Computed values

Mg3Zn4S3Se4 in Imm2, P substituting for Se (site 4 of 4), 12.5% P; GGA-PBEsol; theoretical widest DOS gap near the Fermi level EF: 1.672 eV; theoretical gap between the highest occupied and lowest unoccupied levels: 0.000 eV
TlGaSSe in P-6m2, hexagonal, arsenic substitutional on sulfur (AsS), substitution level 1/8; HSE03; highest spin moment of any atom: 0.183 μ_B